DFT results

r2SCAN+rVV10 gives the reaction Mo(NMe2)4 → C8H23MoN4* + H* (by C-H scission; Mo(NMe2)4 = tetrakis(dimethylamido)molybdenum) at a full inhibitor layer of acetylacetone (enol) (bound by Hacac → C5H7O2* + ½ H2; 2.7 per nm²), less one molecule per cell, on bare W(110) (1.48 nm² cell) (remark: not checked against measurements; an unconfirmed saddle) a TS energy relative to separated reactants of -0.49 eV, an activation barrier from the adsorbed state of 0.65 eV and an E_TS(inhibited) − E_TS(uninhibited), each at its best site of 3.90 eV.
rev-vdW-DF2//r2SCAN+rVV10 gives the reaction Ru(chd)(CO)3 → Ru(chd)(CO)2* + CO (Ru(chd)(CO)3 = tricarbonyl(1,3-cyclohexadiene)ruthenium) at a full inhibitor layer of bis(dimethylamino)dimethylsilane (bound by SiMe2(NMe2)2 + H* → SiC4H12N* + C2H7N; 2.1 per nm²), less one molecule per cell, on amorphous SiO2 with 4.1 OH per nm² (1.45 nm² cell) (remark: not checked against measurements; one patch of a glass that a learned potential made; the reference layer relaxed to a lower form; the slab has a lower form) a TS energy relative to separated reactants of 1.02 eV, an activation barrier from the adsorbed state of 1.65 eV, an E_TS(inhibited) − E_TS(uninhibited), each at its best site of 0.03 eV, a reaction energy to the adsorbed products, relative to the separated reactants of 0.82 eV and a ΔE_rxn (separated reactants → separated products) of 1.05 eV.
optB88-vdW//r2SCAN+rVV10 predicts that the reaction Hf(NMe2)4 → Hf(NMe2)3* + NMe2* (Hf(NMe2)4 = tetrakis(dimethylamido)hafnium) at a full inhibitor layer of butanethiol (bound by BuSH → C4H9S* + ½ H2; 6.1 per nm²), less one molecule per cell, on bare Cu(111) (1.48 nm² cell) (remark: not checked against measurements; a surface atom is drawn up, over an unknown barrier; from a constrained structure, not a true saddle; its electronic state is in doubt) has a TS energy relative to separated reactants of 2.98 eV and an activation barrier from the adsorbed state of 3.92 eV.
HSE06-D3(BJ)//r2SCAN+rVV10 predicts that the reaction [C2H3O2]* + MoF6 → F* + [C2H3O2]MoF5* at a full inhibitor layer of acetic acid (bound by AcOH + OH* → C2H3O2* + H2O; 5.4 per nm²), less one molecule per cell, on amorphous Al2O3 with 7.2 OH per nm² (1.11 nm² cell) (remark: not checked against measurements; from a constrained structure, not a true saddle; one patch of a glass that a learned potential made; the reference layer relaxed to a lower form; the slab has a lower form) has a TS energy relative to separated reactants of 0.25 eV and an activation barrier from the adsorbed state of 0.78 eV.
optB88-vdW//r2SCAN+rVV10 predicts that the reaction O-H* + Ru(tmm)(CO)3 → O-Ru(CO)3(tmm·H)* (Ru(tmm)(CO)3 = tricarbonyl(trimethylenemethane)ruthenium) at a full inhibitor layer of 3-hexyne (bound by hexyne + H* → C6H11*; 2.5 per nm²) on amorphous HfO2 with 6.7 OH per nm² (1.19 nm² cell) (remark: not checked against measurements; one patch of a glass that a learned potential made) has a TS energy relative to separated reactants of 1.88 eV, an activation barrier from the adsorbed state of 2.67 eV, an E_TS(inhibited) − E_TS(uninhibited), each at its best site of 1.62 eV and a reaction energy to the adsorbed products, relative to the separated reactants of 0.65 eV.
optB88-vdW//r2SCAN+rVV10 gives the reaction N-H* + MoO2(acac)2 → N-MoO2(acac)* + Hacac (MoO2(acac)2 = bis(acetylacetonato)dioxomolybdenum) at a full inhibitor layer of acetylacetone (enol) (bound by Hacac + NH2* → C5H7O2* + NH3; 3.4 per nm²) on a-Si₃N₄ with an areal density of 4.3 per nm² for NH₂ and 4.3 per nm² for NH (A = 1.16 nm² per cell) (remark: not checked against measurements; from a constrained structure, not a true saddle; its edge-sharing tetrahedra may be unusually reactive; one patch of a glass that a learned potential made; the slab has a lower form) a TS energy relative to separated reactants of 3.43 eV and an E_TS(inhibited) − E_TS(uninhibited), each at its best site of 4.08 eV.
RPBE//r2SCAN+rVV10 predicts that the reaction RuCp2 → Ru(C5H5)* + C5H5* (RuCp2 = bis(cyclopentadienyl)ruthenium) on bare Mo(110) (1.12 nm² cell) (remark: r2SCAN+rVV10 missed its lab check on barriers; a higher saddle may lie on the way; crowded by its periodic images) has a TS energy relative to separated reactants of -0.39 eV.
optB88-vdW//r2SCAN+rVV10 predicts that the reaction [C4H9S]* + Ru(C6H6)(chd) → [C4H9S]Ru(C6H6)* + chd (Ru(C6H6)(chd) = (benzene)(1,3-cyclohexadiene)ruthenium) at a full inhibitor layer of butanethiol (bound by BuSH → C4H9S* + ½ H2; 5.6 per nm²) on clean TiN(100) (A = 1.78 nm² per cell) (remark: not checked against measurements; from a constrained structure, not a true saddle; its electronic state is in doubt; the reference layer relaxed to a lower form) has a TS energy relative to separated reactants of 5.10 eV and an activation barrier from the adsorbed state of 5.71 eV.
rev-vdW-DF2 on r2SCAN+rVV10 geometries predicts that the reaction Si-H + HCl → Si-Cl + H2 of one molecule with one Si-H bond in hydrogenated amorphous silicon carbon nitride (SiCN:H) with 39 at.% H (model composition Si₃₆N₂₂C₂₈H₅₄) (at one 1.5 Å bond picked for a low product, with the attacked Si bonded to 1 H, 1 N and 2 C, and the leaving H to 1 Si) (remark: barely checked against measurements; the glass is a bond-switching model; probably about 0.2 eV too low, to judge by coupled cluster on molecules) has a saddle-point energy (isolated molecule + pristine glass taken as zero) of 0.81 eV and a ΔE‡ relative to the molecule's lowest minimum beside the bond of 1.19 eV.
optB88-vdW//r2SCAN+rVV10 gives the reaction HfCl4 → HfCl3* + Cl* at a full inhibitor layer of C6H6 (bound by C6H6 → C6H6*; 2.5 per nm²) on bare ruthenium(0001) (A = 1.57 nm² per cell) (remark: not checked against measurements; the inhibitors move aside, over an unknown barrier) a TS energy relative to separated reactants of 0.43 eV, an activation barrier from the adsorbed state of 1.03 eV, an E_TS(inhibited) − E_TS(uninhibited), each at its best site of 2.68 eV and a reaction energy to the adsorbed products, relative to the separated reactants of 0.04 eV.